| Crystal | Space group | System | Method | l = 1 component of the spin population in the atom's PAW sphere [electrons] |
|---|---|---|---|---|
| monoclinic HfO2 | P21/c | Zr on Hf's site next to a vacancy of O, charge +1, spin 1/2, on the O site with 3 Hf at a mean 2.08 Å, about C1 symmetry, nucleus: O with 4 Hf at 2.10 to 2.29 Å, 6.01 Å from the atom with the most spin | HSE06 | 0.006 |